| formula | system | functional | remark | result |
|---|---|---|---|---|
| amorphous InGaZnO4 of low density (5.53 g/cm³) | O atom (bonded to 3 In at 2.06 to 2.23 Å), defect-free, quenched sample 7 | r²SCAN | such values missed their lab check; a learned potential made the glass | quadrupole coupling C_Q of ¹⁷O 4.48 MHz; field-gradient asymmetry η 0.88 |
| Cl at the coincidence interface of Cu(111) with N-terminated wurtzite AlN(000-1) | substituting for Cu 1.4 Å from the interface plane, one solute atom per 0.72 nm², matched at 13:9 surface cells, rotated by 13.9°, AlN strained by -2.2% and -2.2% | r²SCAN | not checked against measurements; an idealized interface, with no sites tried inside the AlN | segregation energy from a substitutional site in bulk Cu (negative if bound) -1.38 eV |